DFT results

We ran r²SCAN on V2Pt9Ag [P4/mmm] and found that its theoretical SOC-corrected band gap is 0.00 eV. We ran HSE06 on Sn4Te2SeS [P2/m] and found that its theoretical SOC-corrected band gap is 0.06 eV.